PaICl6 [P-1] by r2SCAN+rVV10 → Cl 3p-band center vs. VBM (occupied states) -2.30 eV
Cs3Co(NO2)6 (cesium cobaltinitrite) [Fm-3] by r2SCAN+U → Vzz(Co) 0.00 ×10²¹ V/m², Vzz(N) -7.98 ×10²¹ V/m², electric field gradient asymmetry η at the nitrogen nucleus 0.29, modulus of the nitrogen nuclear quadrupole coupling e²Qq/h 3.94 MHz, highest ν_NQR(N) 3.25 MHz, Vzz(O) -20.7 ×10²¹ V/m²
NaSbTeSe [R3m] by r2SCAN+rVV10 → me* (DOS) 0.25 mₑ, effective DOS Nc (T = 300 K) 3.2e+18 cm⁻³, energy distance from the lowest conduction band to the next 0.77 eV, hole effective mass 0.70 mₑ, hole density-of-states effective mass 5.0 mₑ, effective DOS Nv (T = 300 K) 2.8e+20 cm⁻³
Pd-Pt-Zn compound PdPt3Zn [P21/m] by r²SCAN → imaginary part of the interband dielectric function at 0.5 eV 118, imaginary part of the interband dielectric function at 0.75 eV 73, imaginary part of the interband dielectric function at 1 eV 55, imaginary part of the interband dielectric function at 1.25 eV 43, imaginary part of the interband dielectric function at 1.5 eV 35, imaginary part of the interband dielectric function at 2 eV 22